## gas-phase reaction Sc(iBu)3 → ScH(iBu)2 + Me2C=CH2
CCSD(T)//PBE0-D3(BJ) results
remark: not checked against measurements
298 K reaction enthalpy: 107.3 kJ mol⁻¹

## Mo(CH3NCH2)(N(CH3)2)/Mo(110)
rev-vdW-DF2 results
net atoms-in-molecules (AIM) charge of the adsorbate: -0.91 e
work function change upon adsorption at one adsorbate per 1.12 nm²: -1.11 eV
highest harmonic vibrational frequency of the adsorbate: 2999 cm⁻¹

## polar orthorhombic HfO2 (space group 29) with cation-site Ca at 9.38% and compensating O vacancies on 4.69% of the O sublattice, σ = 0, single SQS configuration, Hf29Ca3O61
r2SCAN+rVV10 results
remark: not checked against measurements; the polar phase is strongly distorted; a more distorted form of the stress-free polar phase is lower
B_H: 198 GPa
isotropic aggregate shear modulus, (G_V + G_R)/2: 82 GPa

## amorphous oxide of In and Zn in the atomic ratio 1:1, O atom (bonded to 2 In and 1 Zn; 3.97 Å from the defect) at an O vacancy holding one H (charge +1; as H on metal; the missing O was bonded to 1 In and 3 Zn; nearest metals Zn at 1.7 Å, In at 2.2 Å, Zn at 2.4 Å, Zn at 2.5 Å and In at 3.3 Å)
LAK on r2SCAN geometries results
remark: such values missed their lab check; a learned potential made the glass; the sign means little, as η is near 1
¹⁷O NMR quadrupolar coupling parameter C_Q: -3.39 MHz

## the reaction Al(N(CH3)2)(dmap)* → Al(N(CH3)2)* + dmap* on Al/Ni-terminated NiAl(110), dmap: 1-dimethylamino-2-propoxide
optB88-vdW//rev-vdW-DF2 results
remark: this method puts whole depositions too far uphill
energy of reaction with all species adsorbed separately: 1.17 eV

## amorphous In-Zn oxide (In:Zn = 5:1), O atom (neighbours In at 2.06 Å (which has 6 O), In at 2.09 Å (5 O), In at 2.11 Å (6 O); 2.67 Å from the defect) at an O vacancy holding one H (charge -1; as H on metal; the missing O was bonded to 3 In; nearest metals In at 1.9 Å, In at 2.0 Å, In at 2.4 Å, In at 2.7 Å and Zn at 4.0 Å)
LAK ΔSCF on r2SCAN geometries results
remark: not checked against measurements; a learned potential made the glass; the structure isn't a minimum in HSE06; it may ionize in a larger cell; metals trap two of the electrons, and in HSE06 such forms are almost never as stable as charge +1; without the cell's charged background, about 0.2 eV higher per unit of positive charge
XPS chemical shift ΔE_b of the O 1s level relative to its mean in the defect-free film: -0.95 eV

## initially bare amorphous Al2O3, after replacing 5.4 O per nm² by 2 Cl each, 1.11 nm² cell
r2SCAN+rVV10 results
remark: a rebuilt layer, which a real surface needn't reach; from a provisional projection; one patch of a glass that a learned potential made
mean ICOHP per Cl–Al bond, added Cl with 1 Al neighbours: -6.76 eV
mean Cl-Al bond order (ICOBI) for added Cl bonded to 1 Al: 0.80

## m-phase ZrO2 with P21/c symmetry, -3% biaxial strain relative to the polar phase's (111) plane, lowest-energy orientation for this phase
r2SCAN+rVV10 results
Q_Bader(Zr), mean: 2.68 e
Q_Bader(O), mean: -1.34 e